* Mn6CoRh (No. 123): r2SCAN + SOC orbital moments (spins along a, Rh) 0.019 μB
* Sr2CaZn (No. 99): r2SCAN nearest neighbours (Sr–Sr) 3.91 Å